Computed values

[HISS] CuGdO3 (100) (Pnma, no. 62), 12.5 Å film: E_vac − E_VBM = 7.29 eV
[HSE06+D3] B7N4P3 (Cm, no. 8), ultrathin sheet, 2 layers: computed Eg = 1.86 eV
[PBEsol+SOC] UHf3N4 (Pm-3m, no. 221): near-Fermi-level density of states (DOS, window half-width ≈ 0.4 eV) = 0.557 states/eV per atom, mixing enthalpy with respect to Fm-3m UN and Fm-3m HfN = -10.25 meV/atom
[DFT (r2SCAN)] ZnCo4 (101) (I4/m, no. 87), 8.9 Å film: magnetic moment = 1.45 μB/atom